1. bare Rh(111), ordered monolayer of the thiol C18H38S (R-SH → RS* + ½ H2, R = octadecyl), 4.6 molecules per nm², 2 per cell: optB88-vdW on rev-vdW-DF2 geometries (remark: this kind of calculation missed its lab check; such changes were mostly too negative; noisy by about 0.05 eV) work function change upon coating -1.67 eV
2. HF on the AlN(0001) surface with three F atoms per four top-layer Al, non-dissociative adsorption, θ = 1.00 nm⁻²: r2SCAN+rVV10 (remark: partly dissociated, with a bond stretched by over 18%; the slab has an unscreened polarization field; a bond of the surface opens) substrate deformation energy E_def,sub 0.77 eV, molecular deformation energy on adsorption 1.02 eV, ΔE_int of the deformed adsorbate and slab -3.49 eV, E_ads,nl (nonlocal dispersion part of the adsorption energy) -0.08 eV, ΔE_ZPE on adsorption 0.04 eV, highest harmonic wavenumber of the adsorbate 1395 cm^-1
3. trigonal lithium metaniobate, substitutional titanium on the lithium site (Ti(Li)): r2SCAN with HSE06 band edges (remark: less sure for a partly filled d or f shell; the host's gap is unsure; this method missed its lab check) E(3+/2+) - E_VBM 3.88 eV, E_CBM - E(3+/2+) 1.15 eV, E(2+/+) - E_VBM 4.33 eV, E_CBM - E(2+/+) 0.70 eV
4. non-crystalline InGaZnO4, Zn atom (bonded to 5 O; to 4 O without the defect; 2.54 Å from the defect) at interstitial H (charge +1; as a hydroxyl; nearest metals Zn at 2.3 Å, Zn at 2.3 Å, Zn at 2.5 Å, In at 2.6 Å and Ga at 2.9 Å): r2SCAN (remark: not checked against measurements; a learned potential made the glass; without the cell's charged background, about 0.2 eV higher per unit of positive charge; with the core hole its sign may differ) initial-state Zn 1s core-level shift (CLS) from the mean Zn binding energy in the defect-free film -0.24 eV, initial-state Zn 1s core-level binding energy shift relative to the same atom in the defect-free structure 0.14 eV
5. Hf0.5Zr0.5O2 with the monoclinic P21/c structure and 6.25% cationic substitution by Ge, polar-phase (111) in-plane lattice, ε∥ = -2%, this phase in its lowest-energy epitaxial orientation, single quasirandom Hf15Zr15Ge2O64 supercell: r2SCAN+rVV10 (remark: the monoclinic phase is strongly distorted) mean net Bader charge of Ge 2.53 e, mean net Bader charge of Hf 2.73 e, mean net Bader charge of Zr 2.69 e, mean net Bader charge of O -1.35 e
6. Co native oxide surface model: wurtzite CoO(0001), 5.7 OH/nm², all bridging, reaction [C2H3O2]* + MoO2Cl2 → Cl* + [C2H3O2]MoO2Cl* at a full inhibitor layer of acetic acid (bound by AcOH + OH* → C2H3O2* + H2O; 5.7 per nm²), simulation cell cross-section 1.40 nm²: HSE06-D3(BJ)//r2SCAN+rVV10 (remark: not checked against measurements; from a constrained structure, not a true saddle) transition-state energy relative to the separated reactants -0.58 eV
7. C [Fd-3m], interstitial Ti, neutral: PBEsol (partly with r2SCAN force constants) + T-matrix and Boltzmann transport (remark: the same calculation in r2SCAN missed its lab check; from a small supercell, whose images affect the defect strongly) phononic thermal conductivity at 300 K with 1 × 10¹⁷ defects per cubic centimeter 2290 W/m-K, κL at 300 K with 1 × 10¹⁸ defects/cm³ 2110 W/m-K, kL (300 K, defect conc. 1e19 cm⁻³) 1330 W/m-K, 300 K lattice thermal conductivity at a defect density of 1E20 cm-3 501 W/m-K
8. ZrO2:Ce (Pca2₁, Ce on 12.5% of cation sites), σ = 0, Zr28Ce4O64 SQS (one configuration), monodomain, direction 1 = longest axis, direction 3 = +P defined from the fluorite structure: r2SCAN+rVV10 (remark: not checked against measurements) elastic constant C11 349 GPa, elastic constant C22 376 GPa, elastic constant C33 367 GPa, elastic constant C23 132 GPa, elastic constant C13 116 GPa, elastic constant C12 143 GPa
9. 3C-carborundum [F-43m], substitutional yttrium on the carbon site (Y(C)), charge state +3, Y relaxed off-center: r2SCAN smallest eigenvalue of the on-site force-constant matrix of Y 7.8 eV/Å², middle eigenvalue of the on-site force-constant matrix of Y 18.7 eV/Å², maximum principal value of the onsite force-constant tensor Φii of the yttrium atom 30.1 eV/Å²
10. amorphous mixed oxide of indium, gallium and zinc in the atomic proportions 1:2:1, O atom (of a hydroxyl; neighbours Ga at 2.05 Å (which has 4 O), Zn at 2.07 Å (4 O), In at 2.28 Å (5 O); H at 0.970 Å; 0.97 Å from the defect) at interstitial H (charge -1; as a hydroxyl; nearest metals Ga at 2.3 Å, Zn at 2.3 Å, In at 2.6 Å, Ga at 2.8 Å and Ga at 3.0 Å): LAK on r2SCAN geometries (remark: such values missed their lab check; a learned potential made the glass; it may ionize in a larger cell; metals trap two of the electrons, and in HSE06 such forms are almost never as stable as charge +1) ¹⁷O NMR quadrupolar coupling parameter C_Q -6.33 MHz, quadrupolar asymmetry parameter ηQ 0.25
11. isolated neutral Li–Al atom pair, lowest-energy electronic solution found, vs. two non-interacting atoms: scalar-relativistic ωB97M-V (remark: not checked against measurements) V(r = 0.6 Å) 88.73 eV, V(r = 0.7 Å) 54.13 eV, V(r = 0.8 Å) 34.46 eV, V(r = 0.9 Å) 22.99 eV, V(r = 1 Å) 16.04 eV, V(r = 1.1 Å) 11.59 eV
12. titanium disilicide [Fddd], interstitial bromine diffusion, fastest-direction component, along [001] indexed with a as the short axis and c as the long axis, host Si pushed off its site and replaced by Br in the equilibrium geometry: PBEsol + harmonic transition-state theory on rescaled r2SCAN geometries and vibrations (remark: not checked against measurements; the small cell strains the saddle, raising its energy; most of the impurity would be trapped at vacancies, so a measured diffusivity would be lower) log10 diffusivity (m²/s, T = 100 °C) -36.2, log10 diffusivity (m²/s, T = 400 °C) -23.0, log10 diffusivity (m²/s, T = 800 °C) -16.9, diffusion Ea (local Arrhenius slope, 400 °C) 2.18 eV, log10 D0 (D0 in m²/s, T = 400 °C) -6.7